Computed values

compound & symmetry & method & mean electron mass [electron masses] \\
\hline
Ba3CaPb2O6 & P-3m1 & r²SCAN & 0.60 \\
Ba3MgRuIrO9 & P-3m1 & r²SCAN & 4.20 \\
tetragonal CrZrSnO6 & P42nm & r2SCAN+U & 9.60 \\
trigonal Sr3NiTa2O9 & P-3m1 & r2SCAN+U & 1.00 \\